Computed values

At the B2GP-PLYP-D3(BJ)//ωB97X-D3(BJ) level, the O-loss channel forming ReF2⁻ in DEA to gaseous ReOF2 (remark: not checked against measurements) shows a minimum energy thermochemically required for the reaction at 0 K of 5.06 eV.